Relaxed structures from a DFT study of perovskite SrZrO3 with 1 Y for Zr and 1 F for O in 8 formula units; lowest arrangement found, stress-free

They can include metastable forms, forms that only their symmetry keeps from distorting, and reference structures, such as a clean host or a free molecule. Many lattices were held, and may come from another functional. Learned potentials proposed many of the starting structures, and made any amorphous part.

A crystal, started in the perovskite structure (1 F, 23 O, 8 Sr, 1 Y and 7 Zr atoms), loosely relaxed in PBEsol with the lattice free:
40
Lattice="8.2208 -0.0546 0.0047 -0.0546 8.2308 0.0039 0.0047 0.0039 8.204" pbc="T T T"
Sr 8.068 0.068 0.023
O 1.902 1.548 0.008
O 6.532 2.217 0.022
O 5.897 5.754 0.021
Sr 4.079 0.161 0.069
Sr 3.952 4.216 0.064
Sr 8.039 4.247 0.074
O 2.541 6.458 0.086
O 1.776 4.091 1.705
O -0.021 6.462 1.679
O 5.89 -0.038 1.792
O 4.127 2.33 1.77
Zr 2.074 2.038 2.081
Zr 6.184 2.019 2.073
Zr 6.159 6.13 2.062
Zr 2.047 6.169 2.063
O 0.017 1.767 2.363
O 6.471 4.07 2.359
O 4.115 5.846 2.431
O 2.384 0.003 2.463
O 1.55 5.935 4.047
O 5.825 1.808 4.119
O 2.245 2.483 4.143
Sr 0.077 3.976 4.068
Sr 4.297 3.975 4.107
O 6.425 6.499 4.097
Sr 4.291 7.991 4.069
Sr 0.114 8.105 4.092
F 2.486 0.064 5.711
O 4.17 5.822 5.742
O 0.033 1.664 5.892
O 6.53 4.063 5.876
Zr 6.183 2.012 6.17
Zr 2.041 2.17 6.215
Y 2.033 6.11 6.184
Zr 6.158 6.136 6.169
O 5.814 -0.024 6.451
O 4.111 2.366 6.474
O 8.142 6.561 6.516
O 1.663 4.041 6.643

A crystal, started in the perovskite structure (1 F, 23 O, 8 Sr, 1 Y and 7 Zr atoms), relaxed in PBEsol with the lattice free:
40
Lattice="8.2196 0.0058 0.0483 0.0058 8.2151 -0.0051 0.0483 -0.0051 8.2226" pbc="T T T"
O 5.909 1.712 0.041
Sr 0.156 4.105 0.139
O 2.382 5.743 0.08
O 5.865 6.476 0.053
Sr 4.22 4.097 0.225
O 6.385 4.089 1.736
O 8.221 1.713 1.843
O 8.215 6.454 1.793
O 2.447 8.209 1.756
Zr 2.06 2.027 2.068
Zr 6.169 2.039 2.094
Zr 2.063 6.147 2.07
Zr 6.169 6.147 2.093
O 4.117 2.358 2.346
O 1.673 4.072 2.344
O 4.128 5.834 2.402
O 5.959 8.204 2.445
Sr 3.959 8.188 3.992
Sr 8.115 8.2 3.955
O 1.822 1.59 4.137
O 6.482 5.826 4.143
O 1.76 6.606 4.055
O 6.439 2.363 4.151
Sr 4.379 4.093 4.168
Sr 0.079 4.104 4.263
O 2.395 4.014 5.605
O 4.217 6.641 5.91
O 4.13 1.607 5.963
O 6.683 8.214 6.014
Zr 2.122 2.153 6.142
Zr 6.204 2.032 6.206
Y 2.112 6.076 6.157
Zr 6.198 6.148 6.205
O 0.052 2.403 6.411
O 5.738 4.078 6.407
O 8.187 5.734 6.544
F 1.785 0.042 6.74
Sr 4.106 8.188 8.082
O 2.359 2.4 8.218
Sr 8.018 8.185 8.238

A crystal, started in the perovskite structure (1 F, 23 O, 8 Sr, 1 Y and 7 Zr atoms), relaxed in r2SCAN+rVV10 with the lattice free:
40
Lattice="8.2402 0.0041 0.0397 0.0041 8.2383 -0.0057 0.0397 -0.0057 8.2435" pbc="T T T"
O 5.923 1.732 0.035
O 5.874 6.476 0.046
Sr 0.143 4.114 0.136
O 2.389 5.771 0.078
Sr 4.228 4.107 0.209
O 8.239 1.732 1.84
O 6.394 4.1 1.752
O 8.231 6.457 1.786
O 2.428 8.233 1.752
Zr 2.062 2.033 2.071
Zr 6.181 2.044 2.092
Zr 2.065 6.164 2.072
Zr 6.181 6.164 2.091
O 4.123 2.35 2.348
O 1.692 4.084 2.35
O 4.135 5.866 2.406
O 5.973 8.227 2.426
Sr 3.974 8.21 3.998
Sr 8.129 8.222 3.967
O 1.822 1.599 4.146
O 6.496 5.857 4.146
O 1.757 6.615 4.061
O 6.45 2.353 4.155
Sr 4.373 4.107 4.17
Sr 0.071 4.116 4.261
O 2.393 4.021 5.631
O 4.222 6.646 5.915
O 4.134 1.614 5.976
O 6.683 8.235 6.029
Zr 6.212 2.035 6.216
Zr 2.119 2.155 6.155
Y 2.109 6.093 6.17
Zr 6.206 6.165 6.215
O 0.045 2.397 6.429
O 5.758 4.087 6.411
O 8.199 5.761 6.555
F 1.788 0.041 6.741
Sr 4.106 8.208 8.108
O 2.356 2.397 8.236
Sr 8.049 8.207 8.252

A crystal, started in the perovskite structure (1 F, 23 O, 8 Sr, 1 Y and 7 Zr atoms), relaxed in LDA with the lattice free:
40
Lattice="8.1509 0.0046 0.0523 0.0046 8.1386 -0.0058 0.0522 -0.0058 8.1537" pbc="T T T"
O 5.844 1.682 0.043
Sr 0.167 4.064 0.144
O 2.372 5.681 0.078
O 5.804 6.429 0.054
Sr 4.191 4.056 0.235
O 6.338 4.05 1.705
O 2.442 8.131 1.74
O 8.153 1.683 1.817
O 8.146 6.405 1.772
Zr 2.042 2.007 2.053
Zr 6.118 2.019 2.079
Zr 2.046 6.088 2.054
Zr 6.117 6.089 2.078
O 4.082 2.348 2.343
O 1.641 4.034 2.325
O 4.093 5.766 2.393
O 5.901 8.127 2.444
Sr 8.038 8.122 3.914
O 1.736 6.555 4.024
Sr 3.915 8.112 3.951
O 1.794 1.563 4.104
O 6.404 2.353 4.119
Sr 4.354 4.055 4.144
O 6.439 5.759 4.112
Sr 0.089 4.067 4.241
O 2.375 3.977 5.541
O 4.1 1.581 5.9
O 4.183 6.591 5.852
O 6.645 8.135 5.959
Zr 2.107 2.127 6.091
Y 2.097 6.021 6.106
Zr 6.155 2.011 6.157
Zr 6.148 6.09 6.157
O 0.055 2.385 6.375
O 5.681 4.039 6.362
O 8.122 5.672 6.506
F 1.78 0.042 6.702
Sr 4.063 8.111 8.002
O 2.359 2.382 8.15
Sr 7.951 8.106 8.16
